DFT results

We ran HSE06 hybrid DFT on a fluorine–hydrogen defect pair (F<sub>O</sub>–H<sub>i</sub>) in low quartz (silica) and found that its charge-state transition level (2+/0) referenced to the VBM is 2.97 eV, its charge-state transition level (2+/0) under the CBM is 4.81 eV, its charge-state transition level (0/2−) referenced to the VBM is 7.28 eV and its charge-state transition level (0/2−) under the CBM is 0.50 eV.